{"formula": "LuCuAs2", "sg": "P4/nmm", "case": "(100) surface, 7.6 Å film", "xc": "mBEEF", "remark": "doubtful: it includes the strain energy of another functional's geometry", "surface energy per unit area [J m-2]": 1.12}
{"formula": "CaLaCuTe3", "sg": "No. 11", "xc": "MACE-MPA-0 (machine-learned potential)", "remark": "without LO-TO splitting", "highest Γ-point phonon frequency [1/cm]": 151}
{"formula": "Mg3MnO4(100) surface", "sg": "No. 139", "case": "10.6-Å-thick slab", "xc": "r²SCAN+rVV10", "remark": "not the ground state", "magnetization M [μ_B/atom]": 0.62}
{"formula": "Cs2HfCl4Br2", "sg": "No. 12", "xc": "HSE06", "calculated band gap [eV]": 5.04}